DFT results

- ZnEt2 adsorbed on bare wurtzite ZnO(10-10), coverage 0.54 per nm², intact: RPBE-D3//r2SCAN+rVV10 (remark: not checked against measurements; at best metastable, as a reacted form is lower in r2SCAN+rVV10) adsorption energy (negative if bound) -1.50 eV
- BH<sub>3</sub> on clean Ru(0001), coverage 0.99 per nm², intact: vdW-DF2 (remark: the same calculation in r2SCAN+rVV10 missed its lab check; counts from the monomer, though the vapour can be largely dimers) adsorption energy (negative if bound) -1.83 eV
- SiCl4 adsorbed on bare α-Al2O3(1-102), coverage 0.82 per nm², intact: r2SCAN+rVV10 (remark: not checked against measurements; a bond of the surface opens) adsorption energy (negative if bound) -1.97 eV
- amorphous HfO<sub>2</sub> bearing 6.7 OH per nm², with adsorbed TaCl<sub>5</sub>, coverage 0.84 per nm², intact: r2SCAN+rVV10 (remark: not checked against measurements; one small patch, and a learned potential made the glass; a bond of the surface opens) adsorption energy (negative if bound) -2.47 eV